Calculated properties

Q: What does r2SCANh give for the chromium titanium oxide CrTiO4 in I4_1md, tetragonal?
A: The largest site-resolved magnetic moment is 1.77 μB, the μ_0M_s is 0.40 T and the FM stabilisation energy against the most favourable competing order is 10 meV per magnetic atom.

Task: estimate the r²SCAN result for Y4RuGa12 in Im-3m.
Answer: formation energy -0.61 eV per atom